At the rev-vdW-DF2 level, the elementary step ZrBr₄(ads) + AlH₃(ads) → AlH₃Br(ads) + ZrBr₃(ads) on Al-terminated D0_23 ZrAl₃(110) (remark: this method puts whole depositions too far uphill) shows a ΔE of reaction with adsorbates at infinite separation of 0.67 eV. According to optB88-vdW//rev-vdW-DF2, the elementary step CH₂CHCH* + * → CHCHCH* + H* on Ir(100) (remark: not checked against measurements) has a ΔE of reaction with adsorbates at infinite separation of -0.56 eV. At the rev-vdW-DF2 level, the reaction N2H4* → NH2NH* + H* on Mo(110) precovered with 1.8 CH2CHCHCH2 per nm² (1.12 nm² cell) (remark: not checked against measurements; the layer has a lower arrangement that the search missed) shows a ΔE of reaction with adsorbates at infinite separation of -1.37 eV. At the HSE06-D3(BJ)//r2SCAN+rVV10 level, the etch step (*Si)GeCl3 + *Si-Cl → *Si-*Si + GeCl4(g), where the two that stay were already bonded before the step (GeCl4 leaving, with a neighbour's Cl; once the site has reacted with 2 HCl) on chlorine-passivated Si₀.₅Ge₀.₅(100)-2×1 surface with a single Cl bonded to every dimer atom (at the Ge that starts bonded to Cl at 2.15, Cl at 2.15, Cl at 2.15 and Si at 2.43 Å, whose 2.43 Å bond breaks, 1.22 nm² cell) (remark: r2SCAN+rVV10 missed its lab check on desorption; includes the strain of a crowded layer; may include the relief of strain in an etched pit; one random arrangement of the alloy) shows a reaction energy ΔE with the products at infinite separation of 2.14 eV. At the HSE06-D3(BJ)//r2SCAN+rVV10 level, the reaction SiH3* → SiH2* + H* (decomposition of an adsorbed fragment; the group's H moves to a surface Si atom that is three or more bonds from its site, and its Si atom bonds to a surface Si atom that is two bonds from its site) at the two atoms of one dimer (Si-SiH3 and Si-H) on otherwise bare Si(001)-(2×1) strained −1.5% in plane (2.29 nm² cell) (remark: not checked against measurements; a bare dimer is flat rather than buckled in some state) shows an energy of reaction of -0.57 eV and a reaction energy to the product, at the best site found of -0.88 eV. At the RPBE//r2SCAN+rVV10 level, the reaction CH3* + H* → CH4(g) (recombinative desorption) at neighbouring atoms of two dimers in one row (Ge-CH3 and Ge-H) on otherwise clean Ge(001)-2×1 (2.56 nm² cell) (remark: not checked against measurements) shows a reaction energy with products at infinite separation of 0.00 eV, an E_rxn, adsorbed final state, no desorption of 0.30 eV and a product desorption energy of -0.30 eV. At the RPBE//r2SCAN+rVV10 level, the etch step *OH + *OH → *O + H2O(g) (H2O forming from OH and a neighbouring OH; once the site has reacted with 2 HBr) on bare monoclinic WO3(001) (1.08 nm² cell) (remark: not checked against measurements; the initial surface may have a lower form) shows a ΔE_rxn (to separated products) of -0.24 eV and an energy of reaction to the adsorbed products, desorption energy not included of -0.27 eV. At the RPBE//rev-vdW-DF2 level, the CH₃CHCHC* → CH₂CHCHC* + H* step on a η2-CuAl(001) slab with Al/Cu termination, Miller indices referred to axes b < c < a (remark: not checked against measurements) shows a ΔE of reaction with adsorbates at infinite separation of 0.04 eV.